Computed values

Compound  Space group  Functional  Excess enthalpy over a mechanical mixture of F-43m ZnS and F-43m HgS [meV per atom]
ordered Zn0.75Hg0.25S  P-43m  SCAN+rVV10  15.72